Calcium substituting for aluminum in ordered In<sub>0.25</sub>Al<sub>0.75</sub>P (space group P-43m, cubic) (ordered alloy) was studied in r2SCAN meta-GGA, where its distance between Ca and its nearest neighbor P in the 0 charge state equals 2.69 Å, its off-center distance of the Ca dopant, charge state 0 equals 0.26 Å, its distance between Ca and its nearest neighbor P in the -1 charge state equals 2.70 Å and its off-center distance of the Ca dopant, charge state -1 equals 0.04 Å.